Simulation summary

With SevenNet-l3i5 (machine-learned potential), we obtain for Y2STeH2 in No. 164 a C44 of 44.34 GPa, a ν_VRH of 0.273, a polycrystalline longitudinal sound velocity of 5.241 km s⁻¹, a transverse sound velocity vt of the polycrystalline aggregate of 2.928 km s⁻¹ and a Debye temperature from elastic constants of 373.1 K. With HSE06, we obtain for ZnGaF5 in No. 71 (uniaxial strain ε = +1.5% along [100]) a theoretical minimum direct energy gap of 6.704 eV and a uniaxial stress (tension positive) of 2.814 GPa. Calculations on Zr2TiPt4Si4 in No. 71 with MACE-MPA-0 (machine-learned potential) yield an average volume per atom of 16.2 A^3/atom. With PBEsol, we obtain for AgAu2Al3In in Amm2 an electronic DOS in a window of about ±0.4 eV centered on the Fermi energy of 0.379 states/eV per atom. Calculations on Zn3Hg3S4Te2 in No. 156 with Stillinger-Weber (force field) yield an average volume per atom of 24.8 A^3/atom. With PBEsol, we obtain for Rh2Ir4In7Sn in No. 6 an average volume per atom of 20.2 A^3/atom. Calculations on CrV2CN2 in No. 69 ((001) biaxial strain, ε = +1%) with BEEF-vdW yield a net spin moment of 0.00 μ_B/atom. With r²SCAN, we obtain for HfSe3 (hafnium triselenide) in No. 63 a theoretical minimum direct energy gap of 0.772 eV. Calculations on Na2H16SO12 in No. 2 (ε_biax = +2.25% in the (001) plane, all other strains zero) with r2SCAN+rVV10 yield a theoretical minimum direct energy gap of 5.625 eV. Calculations on CoCu3Sn4 in P-3m1 with PBEsol yield an average volume per atom of 17.7 A^3/atom. With r²SCAN, we obtain for LuBiSi2O7 in No. 5 a mh* (harmonic average over directions) of 1.251 m_0 and an optical transition energy (median) of 9.551 eV. Calculations on RuPt in No. 123 (strained +1.12% in shear between [001] and [100]) with GW (G0W0 from PBE) yield a theoretical band gap Eg of 0.00 eV. Calculations on NiAg7 in No. 225 with r²SCAN yield a Debye temperature from elastic constants of 245.3 K. With MACE-MPA-0+D3(BJ) (machine-learned potential), we obtain for Sb4S3Se2Te in No. 156 (uniaxial strain ε = +0.75% along [1-100]) an E_strain of 0.177 meV per atom and a uniaxial stress (tension positive) of 0.285 GPa. Calculations on SrTaSb2 in No. 166 with HSE06 yield a theoretical band gap Eg of 0.00 eV. With PBEsol, we obtain for Cu2Ga4AsPSe4 in No. 21 a heat of formation of -0.41 eV atom⁻¹. Calculations on Ge2Bi2S5 in P-3m1 (+2.4% biaxial strain in the (0001) plane) with r2SCAN+rVV10 yield a lattice strain perpendicular to the (0001) planes of -2.200 %. With MS2, we obtain for Si5Ge6C in No. 156 an average volume per atom of 19.9 A^3/atom. With r2SCAN+D3(BJ), we obtain for C18H12N4 in No. 2 (under 0.5 GPa) (remark: doubtful) a mh* (harmonic average over directions) of 0.687 m_0. Calculations on HgZnSSe in No. 186 with HSE06 yield a photon energy at which the absorption coefficient reaches 10 μm⁻¹ of 3.079 eV, an optical reflectivity at a wavelength of 589 nm of 19.92 %, a refractive index n (λ = 589 nm) of 2.583, an extinction coefficient at 589 nm of 0.255, a refractive index n (λ = 193 nm) of 2.812 and an extinction coefficient at 193 nm of 1.246. With WC, we obtain for Ba2Fe2O5 in P4/mmm (remark: not the ground state) a net spin moment of 0.89 μ_B/atom. Calculations on CGeSi3 in No. 12 (under 8 GPa) with BLYP yield an electronic DOS in a window of about ±0.2 eV centered on the Fermi energy of 0.123 states/eV per atom. With rev-vdW-DF2, we obtain for ordered Hf0.2Ti0.8Se2 in No. 164 an electronic DOS in a window of about ±0.4 eV centered on the Fermi energy of 0.358 states/eV per atom. With HSE06, we obtain for SrLiBi in No. 187 a theoretical band gap Eg of 0.62 eV.